Computed values

| compound | case | theory | remark | binding energy (positive if bound) relative to 2 separate atoms of interstitial H 8.5 Å into the Si (Fermi level at mid-gap of Si) [eV] | binding energy (positive if bound) relative to 2 separate atoms of interstitial H 8.5 Å into the Si (Fermi level at the CBM of Si) [eV] |
|---|---|---|---|---|---|
| Si vacancy with added 2 H near the interface of Si3N4 on Si(001) | 3.8 Å from interface 1 on the Si side | HSE | one site in one model; the defect moves or rebonds away from this site; includes a wider rearrangement of the stack; not checked against measurements | 3.65 | 3.37 |